First-principles data

According to r2SCAN, orthorhombic Ag1 Mg2 Pt1 [Pmmm] has a lowest ω_opt(Γ) (< 0 if imaginary) of 88.13 1/cm. According to HSE06, orthorhombic Si3 Sn1 [Pmmn] (-0.75% biaxial strain in the (010) plane) has a lowest ω_opt(Γ) (< 0 if imaginary) of 75.83 1/cm. According to PBEsol, cubic C1 Ru3 Ti1 [Pm-3m] has a lowest ω_opt(Γ) (< 0 if imaginary) of 121.2 1/cm, an electron-phonon interaction constant lambda of 0.220 and an electron mean free path (EMFP) at 300 K of 12.29 nm. According to r2SCAN, tetragonal Ag8 Al1 [I4/mmm] (+3% biaxial strain in the (110) plane) has a lowest ω_opt(Γ) (< 0 if imaginary) of 68.49 1/cm.